{"compound": "HgCdZn2S3Se", "space_group": "No. 38", "system": "+2.25% (100) biaxial strain, out-of-plane dimension fixed", "method": "Stillinger-Weber (force field)", "lowest q = 0 optical phonon frequency ν_opt (minus sign if imaginary) [cm⁻¹]": 64.70}
{"compound": "HgZn3Mg4As4", "space_group": "No. 1", "method": "DFT (r2SCAN)", "harmonic average of the effective mass of holes over crystal directions [m₀]": 0.213}
{"compound": "ZnS", "space_group": "No. 59", "method": "DFT (PBEsol)", "lowest q = 0 optical phonon frequency ν_opt (minus sign if imaginary) [cm⁻¹]": 53.06, "isotropic average of the lattice thermal conductivity tensor at 300 K [W m-1 K-1]": 8.147, "mean phonon thermal conductivity κ_ph at 300 K, excluding phonon-isotope scattering [W m-1 K-1]": 8.338, "experiment": "ZnS (phase not stated): thermal conductivity = 0.27 W/(cm K) (300 K, pulse method)"}
{"compound": "Hf3CN2", "space_group": "No. 71", "method": "SCAN", "N(E) within ~0.2 eV of E_F [states/eV per atom]": 0.245}